DFT results

transition-state theory on HSE06-D3(BJ)//r2SCAN+rVV10 predicts that the ligand transfer F* + SOCl2 → Cl* + SOFCl, which hands Cl to a top In atom (originally bonded to 3 O and 3 F) on fluorinated In2O3(111) surface of the bixbyite phase at a F coverage of 3.4 nm⁻² (A = 1.78 nm² per surface cell) (remark: r2SCAN+rVV10 missed its lab check on barriers; a higher saddle may lie on the way; the barrier may be largely the molecule's release from another site; the products lie above the transition state) has a log10 of the rate of passing over the activation barrier in s⁻¹ per available site, gas reactant at 1 Torr, 150 °C of -5.3, a log10 of the rate of passing over the activation barrier in s⁻¹ per available site, gas reactant at 1 Torr, 250 °C of -4.2, a log10 of the rate of passing over the activation barrier in s⁻¹ per available site, gas reactant at 1 Torr, 350 °C of -3.5, a base-10 logarithm of the forward rate constant in s⁻¹ at 150 °C, with the adsorbed state as the initial state of -3.7, a base-10 logarithm of the forward rate constant in s⁻¹ at 250 °C, with the adsorbed state as the initial state of -0.6 and a base-10 logarithm of the forward rate constant in s⁻¹ at 350 °C, with the adsorbed state as the initial state of 1.5. r2SCAN+rVV10//rev-vdW-DF2 gives SiF3I on the Co/Si-terminated (100) surface of CoSi (remark: the same calculation in rev-vdW-DF2 missed its lab check on binding energies; the slab's lower magnetic state isn't used) a Gibbs free energy change on adsorption (harmonic) at 200 °C and 10 Pa of 0.39 eV, a Gibbs free energy change on adsorption (harmonic) at 300 °C and 10 Pa of 0.63 eV and a Gibbs free energy change on adsorption (harmonic) at 400 °C and 10 Pa of 0.87 eV. LC-ωPBE-D3(BJ)/SMD//B3LYP-D4 gives the formation of P(O)(OH)2(OGeF(OH)2) and Ge(OH)4 from H3PO4 and Ge(OH)3(OGeF(OH)2) in water (1 M undissociated species in pure water, implicit solvent only) (remark: checked against only a few measurements) a Gibbs free energy change for the reaction at 25 °C of 2.5 kJ mol⁻¹. LC-ωPBE-D3(BJ)/SMD//B3LYP-D4 predicts that Si–C bond cleavage by aqueous OH⁻ in the low-k organosilicate cluster model Si(OSiH3)(OH)2-CH3 (extra explicit waters: 3, etchant: 1 M, mechanism: associative) (remark: this method missed its lab check) has a G(reactant complex) − G(separated reactants) at 25 °C of -0.7 kJ mol⁻¹, a ΔG at 25 °C from the separated reactants to the first transition state (Si–O bond formation with hydrogen transfer) of 62.9 kJ mol⁻¹, a Gibbs free energy change for forming the intermediate adduct from the separated reactants at 25 °C of 35.1 kJ mol⁻¹, a Gibbs free energy change ΔG on going from the separated reactants to the second TS (Si–C scission and hydrogen transfer) at 25 °C of 137.8 kJ mol⁻¹ and a Gibbs free energy change from the separated reactants to the product complex at 25 °C of -94.2 kJ mol⁻¹. DFT-r2SCAN predicts that wurtzite AlN with zirconium substituted on 6.25% of cation sites and a compensating cation-vacancy concentration of 2.08% of cation sites ((0001)-oriented film at -2% biaxial strain, single Al44Zr3N48 special quasirandom structure, monodomain) (remark: not checked against measurements) has a stiffness tensor element c11 of 399 GPa, a stiffness tensor element c12 of 167 GPa, a stiffness tensor element c13 of 116 GPa, a stiffness tensor element c33 of 350 GPa and a stiffness tensor element c44 of 104 GPa. transition-state theory on optB88-vdW//r2SCAN+rVV10 gives the reaction PhCOOH → C7H5O2* + H* (by O-H scission, opening one of the surface's Si-N bonds; PhCOOH = benzoic acid) on a-Si3N4 surface bearing 4.3 NH2 groups and 4.3 NH groups per nm² (surface cell area 1.16 nm², p = 10 Pa) (remark: r2SCAN+rVV10 missed its lab check on sticking probabilities; its edge-sharing tetrahedra may be unusually reactive; one patch of a glass that a learned potential made; the product can fall back, so it assumes a further step that takes 1 s; the saddle covers only part of the step; the slab has a lower form; with estimated vibrations) a log10 of the net rate per site in s⁻¹ at 150 °C, ignoring competing reactions of 1.7, a log10 of the net rate per site in s⁻¹ at 250 °C, ignoring competing reactions of -0.8, a log10 of the net rate per site in s⁻¹ at 350 °C, ignoring competing reactions of -3.0 and a log10 of the net rate per site in s⁻¹ at 450 °C, ignoring competing reactions of -4.5. CCSD(T)//ωB97X-D3(BJ) predicts that the gas-phase dissociative ionization e⁻ + CH2=C=O → CH2C⁺ + O + 2 e⁻ (parent molecule: ketene) has a 0 K thermochemical limit for the reaction of 18.51 eV. PBE0-D3(BJ)//ωB97X-D3(BJ) predicts that the gas-phase dissociative ionization e⁻ + GeMe3(vinyl) → GeMe3 + C2H3⁺ + 2 e⁻ (remark: not checked against measurements) has a 0 K thermochemical limit for the reaction of 12.36 eV. B3LYP-D4/C-PCM with no outer waters predicts that Co(C6H5N3)(H2O)5²⁺ (aq) (octahedral, quartet, ligand bound by 1 ring N, protonated at ring N; ligand, in any protonation state: benzotriazole) has an O–H bond length for the most positively charged H of 0.971 Å, a zero-point energy (ZPE) of 608.3 kJ mol⁻¹ and a CN(Co) of 6. r2SCAN+rVV10 gives the Wulff shape of polar orthorhombic (Pca21) Hf0.5Zr0.5O2 (polar axis c, with water at a chemical potential of -1.0 eV from a free molecule's energy at 0 K, built from the faces (001), (010), (011), (100), (101), (110), (111)) (remark: not checked against measurements) an area share of the (111) faces of 29 %, an area share of the (100) faces of 6 %, an area share of the (010) faces of 7 %, an area share of the (001) faces of 16 %, an area share of the (110) faces of 30 % and an area share of the (011) faces of 6 %. ωB97M-V/SMD//B3LYP-D4 gives the aqueous cleavage of the B-O bond of B(OH)2-OSi(OH)3 (a cluster model of borosilicate glass) by HCl (3 further explicit waters, etchant at 1 mol/L, its parts already together, associative path) (remark: this method missed its lab check) an electronic energy ΔE of the prereaction complex referenced to the free reactants of -51.8 kJ mol⁻¹, a ΔE_elec of TS1 (B-Cl formation) vs. separated reactants of 8.0 kJ mol⁻¹, an electronic energy of the first intermediate (adduct) relative to the separated reactants of -2.3 kJ mol⁻¹, a TS2 electronic energy (H transfer, vs. free reactants) of 18.6 kJ mol⁻¹, an electronic energy of the second intermediate (adduct) relative to the isolated reactants of 17.4 kJ mol⁻¹ and an electronic energy of TS3 (B-O bond cleavage) relative to the separated reactants of 32.8 kJ mol⁻¹. ωB97M-V/C-PCM//B3LYP-D4 predicts that the aqueous cleavage of the V-O bond of VO(OH)2-OVO(OH)2 (a cluster model of V2O5) by HF with H3O⁺ (3 further explicit waters, etchant at 1 mol/L, its parts already together, a path on which the metal first binds the new group) (remark: this method missed its lab check; the change with temperature is unreliable; the metal has fewer neighbors than in many solids, so may react far more easily than its film; the metal may hold too few waters; ωB97M-V's barriers on metals are below measured ones; forms with a further bridge, which can be much lower, were left out) has a base-10 logarithm of the per-bond Eyring rate in s⁻¹ at 80 °C and a pre-associated etchant concentration of 1 mol L⁻¹ of 2.7. rev-vdW-DF2 predicts that Ir(acac)(CO)2 adsorbed on Ir(111) precovered with 5.6 NH per nm² (1.61 nm² cell, acac: acetylacetonate) (remark: the layer rearranges into a higher form than its reference, and a lower one may exist; the layer has a lower arrangement that the search missed; the search may have missed a lower arrangement of the layer) has a shortest Ir(adsorbate)–Ir(surface) bond length of 2.62 Å, a minimum adsorbate–surface C–Ir distance of 1.95 Å, a maximum C-C bond length within the adsorbate of 1.50 Å, a r_max(Ir–O), adsorbate-internal bonds of 2.08 Å, a r_max(C–O), adsorbate-internal bonds of 1.29 Å and a r_max(Ir–C), adsorbate-internal bonds of 2.03 Å. r2SCAN ΔSCF on r2SCAN+rVV10 geometries gives a C atom (bonded to 3 H and C; one of 3 alike) of intact adsorbed tBuCOOH on amorphous SiO2 after drying, with 1.4 free OH/nm² and exposed, strained Si centers (θ = 0.69 nm⁻²) (remark: its lab check passed, but had no case like this; one small patch, and a learned potential made the glass; the surface is metastable, as it has a lower form; at best metastable, as a reacted form is lower) an EB(C 1s) (adsorbate-free surface E_vac = 0, calibrated to one experimental line) of 291.20 eV. CCSD(T)//ωB97X-D3(BJ) gives the gas-phase ion-pair formation e⁻ + GeMe2(NH2)2 → GeMe2(NH2)⁺ + NH2⁻ + e⁻ (remark: not checked against measurements) a 0 K thermochemical limit for the reaction of 9.03 eV. transition-state theory on optB88-vdW//r2SCAN+rVV10 gives MoO2Cl2 adsorbed on a full inhibitor layer of trimethylamine (bound by NMe3 → C3H8N* + ½ H2; 3.3 per nm²), less one molecule per cell, on bare Mo(110) (1.54 nm² cell, gas at 10 Pa) (remark: not checked against measurements; a better pose may have been missed; its electronic state is in doubt; with estimated vibrations) a log10 of the equilibrium fractional coverage by the intact molecule at 400 °C, ignoring reactions of 0.0.